According to rev-vdW-DF2, the band of the antisymmetric Ru-C stretch of C bonded to O and Ru (one mode per cell) at the reacting site after the step O-H* + RuCpEt(CO)2 → O-Ru(C5H5)(CO)2* + C2H6 on OH-terminated α-cristobalite SiO2(101) with 4.9 single Si-OH groups per nm² (1.6 nm² surface cell) (remark: not checked against measurements; the product may have lower forms) has an out-of-plane IR intensity per cell of 0.2 km/mol. At the rev-vdW-DF2 level, the band of the rock of BH2 bonded to two Si (one mode per cell) at the reacting site after the step BH3(g) → BH2* + H* (at neighbouring atoms of two dimers in one row (bare Si and bare Si)) on otherwise H-covered Si(001)-2×1 (2.4 nm² cell) (remark: not checked against measurements; the product may have lower forms) shows an out-of-plane IR intensity per cell of 0.0 km/mol. According to r2SCAN+rVV10, the band of the bend of OH bonded to two Zn (mixed with the bend of OH bonded to Ga; the higher in wavenumber of 2 such; one mode per cell) at the reacting site before the step O-SiH2(NEt2)* + H2O → O-SiH2(OH)* + HNEt2 (earlier: SiH2(NEt2)2 binds at O-H and loses NEt2 as HNEt2) on amorphous InGaZnO4 slab bearing 6.9 OH per square nanometer of surface (1.2 nm² surface cell) (remark: not checked against measurements; one small patch, and a learned potential made the glass) has an out-of-plane IR intensity per cell of 3.7 km/mol. At the rev-vdW-DF2 level, the band of the rock of NH2 bonded to Si (mixed with the motion of the slab's own bonds; Si-N stretch of NH2 bonded to Si; the lower in wavenumber of 2 such; 4 modes per cell) at the reacting site before the step N-H* + HfCl4 → N-HfCl3* + HCl on a-Si3N4 with 4.3 NH2 sites/nm² and 4.3 NH sites/nm² (1.2 nm² surface cell) (remark: not checked against measurements; one small patch, and a learned potential made the glass) shows an out-of-plane IR intensity per cell of 33 km/mol.